[WC] delta-WN, (0001) in-plane biaxial strain of +1%: density of states within about 0.2 eV of the Fermi energy = 0.480 states/eV per atom, Fermi velocity averaged over the Fermi surface = 7.390 10⁵ m/s, E_strain = 4.171 meV atom⁻¹, avg. in-plane stress (+ = tension) = 6.335 GPa
[rSCAN] IrPdGe (space group P63/mmc): density of states within about 0.2 eV of the Fermi energy = 0.508 states/eV per atom
[r2SCAN] ZrTi3CrN5 (space group I4mm): density of states within about 0.2 eV of the Fermi energy = 0.370 states/eV per atom, spin polarisation near the Fermi level = -6.34 %, highest spin moment of any atom = 2.346 μ_B
[PBEsol] Ca3La3Sn2 (space group Pmmm): density of states within about 0.2 eV of the Fermi energy = 0.994 states/eV per atom
[PBEsol] AuNiPdSn (space group P3m1), (11-20) in-plane biaxial strain of -1% (remark: doubtful: the k-mesh, or the interpolation on it, may be too coarse): density of states within about 0.2 eV of the Fermi energy = 0.492 states/eV per atom
[LDA] Zr3TiN4 (space group Pmmm), (010)-plane biaxial strain: +1.6%, cell clamped out of plane: density of states within about 0.2 eV of the Fermi energy = 0.386 states/eV per atom
[PBE] TaVN (space group P4/nmm): density of states within about 0.2 eV of the Fermi energy = 0.413 states/eV per atom
[optB88-vdW] SnSi3 (space group P21/m): density of states within about 0.2 eV of the Fermi energy = 0.175 states/eV per atom
[LDA] Mo2WN3 (space group P-6m2): density of states within about 0.2 eV of the Fermi energy = 0.547 states/eV per atom
[PW91] Si3C2Ge (space group Imm2): density of states within about 0.2 eV of the Fermi energy = 0.135 states/eV per atom
[PBEsol] TaHf4C2N3 (space group R-3m), (0001)-plane biaxial strain: +2.4%, cell clamped out of plane: density of states within about 0.2 eV of the Fermi energy = 0.290 states/eV per atom, avg. in-plane stress (+ = tension) = 14.57 GPa
[BLYP] IrCu (space group Pm-3m): density of states within about 0.2 eV of the Fermi energy = 1.777 states/eV per atom, Fermi velocity averaged over the Fermi surface = 3.143 10⁵ m/s
[PBEsol+SOC] delta-TiH2: density of states within about 0.2 eV of the Fermi energy = 0.563 states/eV per atom, Fermi velocity averaged over the Fermi surface = 1.912 10⁵ m/s
[PBE] In4SrP2 (space group R-3m), on the lattice of Li4SrP2: density of states within about 0.2 eV of the Fermi energy = 0.691 states/eV per atom
[LDA] Ga2TeS (space group R-3m): density of states within about 0.2 eV of the Fermi energy = 0.434 states/eV per atom, Fermi velocity averaged over the Fermi surface = 8.297 10⁵ m/s, arithmetic mean of the Voigt and Reuss shear moduli = 24.72 GPa, Hill Young's modulus EH = 66.07 GPa, single-crystal elastic constant C11 = 102.5 GPa, single-crystal elastic constant C12 = 53.23 GPa
[LDA] TaV2N3 (space group P-6m2), keeping the TaNb2N3 lattice (remark: doubtful): density of states within about 0.2 eV of the Fermi energy = 0.142 states/eV per atom
[WC] HfZr2TiSi4 (space group Pmm2), pressure: 3 GPa: density of states within about 0.2 eV of the Fermi energy = 0.420 states/eV per atom
[LDA] CrMoN2 (space group P-3m1), (0001) in-plane biaxial strain of -1.2% (remark: doubtful): density of states within about 0.2 eV of the Fermi energy = 0.622 states/eV per atom, Fermi velocity averaged over the Fermi surface = 4.745 10⁵ m/s, E_strain = 5.901 meV atom⁻¹, avg. in-plane stress (+ = tension) = -9.497 GPa
[PBEsol] Fe4PtNi3 (space group C2/m), +1% biaxial strain in the (001) plane: density of states within about 0.2 eV of the Fermi energy = 0.621 states/eV per atom, spin polarisation near the Fermi level = -43.46 %, highest spin moment of any atom = 2.642 μ_B, E_strain = 3.218 meV atom⁻¹, avg. in-plane stress (+ = tension) = 4.504 GPa
[PBE] CrW2CN2 (space group Amm2), -1% uniaxial strain parallel to [100]: density of states within about 0.2 eV of the Fermi energy = 0.499 states/eV per atom, E_strain = 2.584 meV atom⁻¹, applied uniaxial stress (σ > 0 for tension) = -8.584 GPa
[LDA] B2 LuAu (space group Pm-3m), (001)-plane biaxial strain: +3%, cell clamped out of plane: density of states within about 0.2 eV of the Fermi energy = 0.509 states/eV per atom, Fermi velocity averaged over the Fermi surface = 6.812 10⁵ m/s
[TPSS] MnPt3 (space group Pm-3m), keeping the MnNi3 lattice: density of states within about 0.2 eV of the Fermi energy = 0.735 states/eV per atom, spin polarisation near the Fermi level = 42.17 %, highest spin moment of any atom = 3.136 μ_B [observed: unstrained MnPt3 (phase not stated): ordered moment 3.6 μB (for Mn, 77 K, atomically ordered)]
[r2SCAN] Sr2N (space group R-3m), +1% uniaxial strain parallel to [0001]: density of states within about 0.2 eV of the Fermi energy = 0.286 states/eV per atom, Fermi velocity averaged over the Fermi surface = 5.209 10⁵ m/s, E_strain = 0.416 meV atom⁻¹, applied uniaxial stress (σ > 0 for tension) = 0.445 GPa
[PBE] Li2NbOsS6 (space group R-3), pressure: 2 GPa: density of states within about 0.2 eV of the Fermi energy = 0.695 states/eV per atom
[PBE] IrCoGeSi (space group P21) (remark: doubtful): density of states within about 0.2 eV of the Fermi energy = 0.263 states/eV per atom
[SCAN] LaPb3 (space group Pm-3m): density of states within about 0.2 eV of the Fermi energy = 0.613 states/eV per atom
[LDA] RuFe (space group Pm-3m): density of states within about 0.2 eV of the Fermi energy = 1.405 states/eV per atom, Fermi velocity averaged over the Fermi surface = 3.741 10⁵ m/s, spin polarisation near the Fermi level = -25.71 %, highest spin moment of any atom = 2.391 μ_B
[PBEsol] NiCu9 (space group P-6m2), -1% uniaxial strain parallel to [11-20]: density of states within about 0.2 eV of the Fermi energy = 0.402 states/eV per atom, highest spin moment of any atom = 0.048 μ_B, applied uniaxial stress (σ > 0 for tension) = -2.339 GPa
[PBE] Pt2Ni2GeSi3 (space group Pm), +1.6% biaxial strain in the (001) plane: density of states within about 0.2 eV of the Fermi energy = 0.321 states/eV per atom
[LDA] FePt2Pd (space group P4/mmm): density of states within about 0.2 eV of the Fermi energy = 1.191 states/eV per atom, Fermi velocity averaged over the Fermi surface = 2.854 10⁵ m/s, spin polarisation near the Fermi level = -40.67 %, highest spin moment of any atom = 3.215 μ_B
[LDA] TiRuCN (space group R3m): density of states within about 0.2 eV of the Fermi energy = 0.703 states/eV per atom, Fermi velocity averaged over the Fermi surface = 2.300 10⁵ m/s
[LDA] MoGeSi (space group I4mm), (001)-plane biaxial strain: +1.5%, cell clamped out of plane (remark: doubtful): density of states within about 0.2 eV of the Fermi energy = 0.130 states/eV per atom